Compound; Symmetry; System; Method; Remark; Result
product complex for the gas-phase ligand-exchange reaction In(C2H5)Cl2 + Zn(C2H5)2 → In(C2H5)2Cl + Zn(C2H5)Cl; -; 2S+1 = 1; ωB97M-V//ωB97X-D3(BJ); not checked against measurements; enthalpy at 298 K relative to the separated reactants -147.8 kJ/mol
α-aluminum oxide; -; Ni(i) defect, charge +3, spin 1/2, about Ci symmetry, nucleus: O with 4 Al at 1.89 to 2.09 Å and 1 Ni at 1.98 Å, 1.98 Å from the atom with the most spin, mean of 2 alike; DFT-HSE06; -; "isotropic ¹⁷O hyperfine coupling a -49.4 MHz; axial ¹⁷O hyperfine coupling b (A∥ = a + 2b) -20.1 MHz; quadrupole coupling eQVzz/h of ¹⁷O 2.39 MHz; field-gradient asymmetry η 0.56; net spin on the atom (in its Voronoi cell) 0.107 electrons; net s spin on the atom (in its PAW sphere) 0.006 electrons"
an O vacancy with added H near the interface of amorphous La2O3 on amorphous SiO2; -; 1.6 Å into the amorphous SiO2 from interface 1; HISS; "one site in one model; the passivant doesn't stay bonded at the defect; the defect moves or rebonds away from this site; an unsure charge correction; its depth differs with its charge; the same calculation in HSE06 missed its lab check"; transition level above valence band of amorphous La2O3 (+3/+1) 3.17 eV
HZO (HfZrO4); Pc, no. 7; Ga(Hf)–V(O) complex, 2Hf+1Zr-coordinated O site (mean 2.11 Å), net spin polarization 1 μB in the 0 charge state and 0 μB in the -1 charge state; HISS; "one charge is never the lowest (negative U); one vibration describes it poorly; such barriers missed their lab check, and real ones can be far lower"; "classical capture barrier from the configuration-coordinate curves (electron capture at charge 0) 0.25 eV; Marcus capture barrier (electron capture at charge 0) 0.07 eV"